First-principles data

## bare GaN film surface, (101̄0) orientation, reaction NH3 → NH2* + H* (dissociative adsorption), 0.99 nm² surface cell
ωB97M-V//r2SCAN+rVV10 results
remark: r2SCAN+rVV10 missed its lab check on barriers
activation barrier (from the adsorbed state): 0.29 eV
transition-state energy (relative to the separated reactants): -1.31 eV
reverse barrier: 0.38 eV

## otherwise bare amorphous InGaZnO₄ slab carrying 6.0 adsorbed HBr per nm², removal of one surface atom as InBr3(g), 1.16 nm² surface cell
rev-vdW-DF2//r2SCAN+rVV10 results
remark: not checked against measurements; a rebuilt layer, which a real surface needn't reach; an upper bound; one patch of a glass that a learned potential made
removal energy (at the easiest site found, with any ligands taken from the surface): 3.98 eV

## reaction Ti(CH3)2Cp2(g) + 16 SiH2I2(g) → TiSi2(s) + 2 SiI4(g) + 12 SiI2(g) + 12 CH4(g)
optB88-vdW//rev-vdW-DF2 results
remark: this method missed its lab check, putting depositions too far uphill
electronic reaction energy: 1.92 eV
reaction free energy with each gas at 1 bar (200 °C): -2.76 eV
reaction free energy with each gas at 1 bar (300 °C): -4.03 eV
reaction free energy with each gas at 1 bar (400 °C): -5.27 eV

## In-Ga-O in the amorphous phase (In:Ga at. ratio 1:5), O atom (bonded to 1 In and 2 Ga; 3.04 Å from the defect) (the lower in coupling of 2 such) at an O vacancy holding one H (charge -1; as H on metal; the missing O was bonded to 1 In and 2 Ga; nearest metals Ga at 1.4 Å, Ga at 1.6 Å, In at 2.4 Å, Ga at 2.8 Å and Ga at 3.4 Å)
LAK on r2SCAN geometries results
remark: such values missed their lab check; a learned potential made the glass; metals trap two of the electrons, and in HSE06 such forms are almost never as stable as charge +1
quadrupole coupling C_Q of ¹⁷O: 3.86 MHz

## H₂O₂* + Cl* → OOH* + HCl* on Ir(111) (7.8 Cl/nm² precoverage), surface cell area 1.03 nm²
rev-vdW-DF2 results
remark: this method missed its lab check on clean surfaces' barriers; the layer rearranges into a higher form than its reference, and a lower one may exist; the barrier may be too high, as the path starts above the reactants' lowest state; the saddle has no imaginary mode on a rigid slab; the search may have missed a lower arrangement of the layer; the saddle is mainly another motion than the bond's breaking; a reactant or product has no intact minimum
activation barrier from the separately adsorbed reactants: 1.12 eV

## bilayer of GaSe-type GaInS2 (S-In-Ga-S from the bottom) on PtSe2 midway between AbC AbbA and AbC BccB stacking, stacking listed bottom to top, anions in uppercase, layers strained to a common in-plane lattice constant
r2SCAN+rVV10 results
remark: not checked against measurements
energy relative to AbC AbbA stacking: 13.63 meV per unit cell
interlayer spacing between the facing atomic planes: 3.221 Å
electrostatic potential step (vacuum above minus below): 456.9 mV

## zinc-blende GaAs, complex of an interstitial hydrogen atom and gallium-site tin, charge +1, spin 1/2, about C3v symmetry, nucleus: H with 1 As at 1.56 Å, part of the defect, 4.51 Å from the atom with the most spin
DD-PBE0 on HSE06 geometries results
remark: this charge is never the stable one
isotropic ¹H hyperfine coupling a: 252 MHz
axial ¹H hyperfine coupling b (A∥ = a + 2b): -0.29 MHz
net spin on the atom (in its Voronoi cell): 0.122 electrons

## cubic TiSrO₃, strontium-site palladium, optimal growth conditions for doping, Pd at 0 eV and Sr at -6.07 eV on a chemical-potential scale where the pure elements are 0
r2SCAN with HSE06 band edges results
remark: not checked against measurements
formation energy with Fermi level at valence band top (charge +2): -1.09 eV
formation energy with Fermi level at valence band top (charge +1): -0.01 eV
formation energy with Fermi level at valence band top (charge 0): 1.51 eV
formation energy with Fermi level at valence band top (charge -1): 4.00 eV
formation energy with Fermi level at valence band top (charge -2): 6.72 eV
formation energy with Fermi level in mid gap: 1.51 eV

## amorphous In-Ga-Zn oxide (In:Ga:Zn = 3:1:1), O atom (bonded to 2 In and 2 Ga; 3.63 Å from the defect) at interstitial H (charge -1; as H on metal; nearest metals In at 1.8 Å, In at 2.0 Å, Ga at 3.2 Å, Zn at 3.3 Å and Ga at 3.5 Å)
r2SCAN meta-GGA results
remark: such values missed their lab check; a learned potential made the glass; usually not the lowest form at this charge
quadrupole coupling C_Q of ¹⁷O: 1.63 MHz
field-gradient asymmetry η: 0.82

## bilayer of HfSSe (S-Hf-Se from the bottom) on HfSSe (Se-Hf-S from the bottom) in AcB BaC stacking, site letters run upward through the stack, cations lowercase and anions uppercase
rev-vdW-DF2 results
remark: not checked against measurements; sensitive to the choice of valence shells
energy relative to AcB CbA stacking: 48.57 meV per unit cell
interlayer spacing between the facing atomic planes: 3.491 Å

## Al(Me-amd)Cl2 adsorbed on Al/Cu-terminated θ-CuAl2(101), Me-amd: N,N'-dimethylacetamidinate
r2SCAN+rVV10//rev-vdW-DF2 results
remark: the same calculation in rev-vdW-DF2 missed its lab check on binding energies; some starts fell apart, so it may be short-lived
harmonic free energy of adsorption at 10 Pa (200 °C): -0.29 eV
harmonic free energy of adsorption at 10 Pa (300 °C): 0.02 eV
harmonic free energy of adsorption at 10 Pa (400 °C): 0.32 eV

## Rh atom inserted into amorphous MgSiO₃, +3 charge state, Fermi level at the middle of the gap, averaged over supercells using the most stable site in each
r2SCAN meta-GGA results
remark: not checked against measurements; a learned potential made the glass
solution energy (against bulk Rh): 5.19 eV
solution energy (against a free Rh atom): -0.22 eV

## aqueous Si–N cleavage of the Si(NH₂)₂F-NHSiH₃ cluster model of SiN_x with water as the reactant and H₃PO₄ as the promoter, associative attack at 1 molar etchant, with 3 more water molecules included explicitly
ωB97M-V/C-PCM//B3LYP-D4 results
remark: this method missed its lab check; probably overstates the barrier, as another protonated group would leave first; another of the molecules may react from a side branch more easily; ωB97M-V's Si-N barriers are far below those from measured etch rates
Gibbs energy barrier at 25 °C (largest rise from the reactants or any minimum reached first): 64.8 kJ/mol
log10 of the Eyring rate per bond in s⁻¹ (25 °C, 1 mol/L of etchant): 1.4

## an adatom of Re on free-standing monolayer 2H-WSe2
dielectric-dependent range-separated hybrid r2SCAN results
remark: the same atoms are lower as another defect; such values missed their lab check
transition level above valence band (+1/0): 0.72 eV
transition level below conduction band (+1/0): 1.85 eV
transition level relative to the vacuum level (+1/0): -5.04 eV
transition level above valence band (0/-1): 1.53 eV
transition level below conduction band (0/-1): 1.04 eV
transition level relative to the vacuum level (0/-1): -4.23 eV

## non-crystalline In–Ga–Zn oxide with [In]:[Ga]:[Zn] = 1:4:1, O atom (bonded to 2 Ga and 1 Zn at 1.77 to 1.95 Å), undefected host, quenched structure no. 6
HSE06 on r2SCAN geometries results
remark: such values missed their lab check; a learned potential made the glass
quadrupole coupling C_Q of ¹⁷O: 4.17 MHz

## monoclinic ZrO2 (P21/c), Ta on Zr's site next to interstitial H, charge +1, spin 1/2, about C1 symmetry, nucleus: Ta with 7 O at 2.06 to 2.20 Å and 1 H at 2.36 Å, part of the defect and with the most spin
DD-PBE0 on HSE06 geometries results
remark: transition-metal guests' couplings missed their lab check; this charge is never the stable one; the orbital term is left out, and may be large; the isotropic part lacks core polarization
axial ¹⁸¹Ta hyperfine coupling b (A∥ = a + 2b): -65.6 MHz

## a-GeSe₂, one triplet O2 molecule, most stable location in one simulation box, center-to-nearest-atom distance in undisturbed glass: 3.39 Å, shortest contact: O···Se 3.38 Å
r2SCAN on r2SCAN+rVV10 geometries results
remark: not checked against measurements; a learned potential made the glass; the search can miss sites where the gas takes an electron or reacts
solution energy (from the free gas, negative if bound): -0.05 eV

## WF₆ on clean RuO₂(110), 0.85 intact molecules per nm²
rev-vdW-DF2 results
remark: the same calculation in r2SCAN+rVV10 missed its lab check; partly dissociated, with a bond stretched by over 18%
adsorption energy (negative if bound): -1.17 eV

## a-Si₂N₂O, reaction Si-N + HCl → Si-Cl + H-N of one molecule with one Si-N bond, attack at Si bearing 1 O and 3 N, one 1.76 Å bond chosen as representative, leaving N attached to 3 Si with its other bonds 134° and 139° from it
rev-vdW-DF2 on r2SCAN+rVV10 geometries results
remark: barely checked against measurements; a learned potential made the glass; probably about 0.2 eV too low, to judge by coupled cluster on molecules
transition-state energy (relative to the free gas and the empty glass): 2.89 eV
activation barrier (from the molecule's lowest state beside the bond): 0.60 eV

## zincite (ZnO), zinc-site bismuth, total magnetization (μB): 1 for q = +2, 0 for q = +1
HISS results
remark: from an extrapolated curve; such barriers missed their lab check, and real ones can be far lower
classical capture barrier from the configuration-coordinate curves (electron capture at charge +2): 1.01 eV

## bare rutile SnO2(110), top Sn atom (originally bonded to 5 O) carrying 3 SCH3 (the surface has 3 H on its O atoms), 1.29 nm² cell
r2SCAN+rVV10 results
remark: a state may be metastable; sensitive to the slab's thickness
Bader charge of the Sn atom: 2.02 e
total Bader charge of the ligands: -1.14 e
outward displacement of the Sn atom: 2.05 Å
length of the Sn atom's shortest bond to the surface: 2.09 Å
number of the Sn atom's remaining bonds to the surface: 3

## gaseous BOF2, name: difluorooxoboron
binary-encounter-Bethe (BEB) theory on G0W0 levels//ωB97X-D3(BJ) results
remark: not checked against measurements
electron-impact ionization rate coefficient (Maxwellian electrons, kT = 2 eV): 9.5e-18 m³/s
electron-impact ionization rate coefficient (Maxwellian electrons, kT = 3 eV): 1.8e-16 m³/s
electron-impact ionization rate coefficient (Maxwellian electrons, kT = 5 eV): 2.3e-15 m³/s
electron-impact ionization rate coefficient (Maxwellian electrons, kT = 10 eV): 2e-14 m³/s

## 2H-WS2 (P63/mmc) with I on 6.25% of the S sites (2.3×10²¹ cm⁻³), bulk layered crystal, periodic array of neutral dopants, at the undoped r2SCAN+rVV10 lattice, no spin-orbit coupling
r2SCAN on r2SCAN+rVV10 geometries results
remark: not checked against measurements; one dopant per cell can't show mixed charge states
number of free electrons per dopant: 1

## cation-anion co-doped Hf₀.₅Zr₀.₅O₂ (La on 6.25% of metal sites, Cl on 3.12% of anion sites) in the antipolar orthorhombic Pbca phase, zero pressure, one Hf₁₅Zr₁₅La₂O₆₂Cl₂ SQS
r2SCAN meta-GGA results
remark: not checked against measurements
shortest edge of the pseudocubic cell: 5.093 Å
middle edge of the pseudocubic cell: 5.148 Å
longest edge of the pseudocubic cell: 5.316 Å

## V (Im3̄m), Cl at a vacancy trap site, relative to the vacancy-free host, Cl adjacent to 10 V, HCl as Cl source and H₂ as by-product
RPBE on rescaled r2SCAN geometries results
remark: not checked against measurements; run without spin, though r2SCAN would give the crystal moments
solution energy (without zero-point energy): 2.41 eV
solution energy (with zero-point energy from r2SCAN): 2.40 eV

## Ta(CO)₂* + CO* formation from Ta(CO)₃* on the (101̄1) plane of ε-TaN with a terminating N layer
r2SCAN+rVV10//rev-vdW-DF2 results
remark: this method puts whole depositions too far uphill
reaction energy (each species adsorbed separately): -0.18 eV

## rock salt AlN with In on 4.17% of the cation sites and Y on 4.17% of the cation sites, stress-free, one quasi-random Al44In2Y2N48 cell
HSE06 on r2SCAN+rVV10 geometries results
remark: not checked against measurements
highest filled level relative to the wurtzite phase's (aligned at the anions): 0.80 eV
lowest empty level relative to the wurtzite phase's (aligned at the anions): 0.91 eV

## an extra Zr atom in amorphous TiN, relaxed from the largest voids, mean over sites
RPBE on r2SCAN geometries results
remark: not checked against measurements; a learned potential made the glass; an estimate, as the glass settled further at some sites
solution energy (against bulk Zr): -0.90 eV

## second reaction intermediate of aqueous-phase cleavage of SiF₃-NHBH₂, a SiBN cluster model, at the Si-N bond by HF accompanied by H₃O⁺, 3 further explicit waters, etchant at 1 mol/L, its parts already together, associative path; at this point: adduct
ωB97M-V/SMD//B3LYP-D4 results
Si-N Wiberg bond order (bond to the leaving group): 0.39
intrinsic atomic orbital charge on the central Si: 2.08 e
intrinsic atomic orbital charge on the leaving N: -0.83 e

## P (Cmce), black-phosphorus-type structure, axes a < c < b, in tension along [100], other stresses relaxed
r2SCAN+rVV10 results
remark: past the first instability in r2SCAN+rVV10
volume change (at 22.5% tensile strain): -2.1 %
volume change (at 25% tensile strain): -2.5 %
volume change (at 27.5% tensile strain): -2.7 %
volume change (at 30% tensile strain): -3.2 %

## solid Pb(C12H20P)2 (C12H20P has SMILES CC(C)(C)c1ccc(C(C)(C)C)[p-]1), molecular crystal, space group P21/c, 8 formula units per primitive cell, an ordered model of a disordered crystal
rev-vdW-DF2 results
mean Pb-P bond length: 2.927 Å
shortest intermolecular C-H contact: 2.56 Å
shortest intermolecular H-H contact: 2.02 Å
shortest intermolecular P-H contact: 2.97 Å

## reaction SiIN(C(CH₃)(NCH₃))(CH₃)* → Me-amd* + SiI* on Ni/Si-terminated NiSi(010) (axes b < a < c), Me-amd: N,N'-dimethylacetamidinate
rev-vdW-DF2 results
remark: this method missed its lab check; the barrier may be too low, as DFT didn't follow the whole path
activation barrier from the adsorbed reactant: 0.14 eV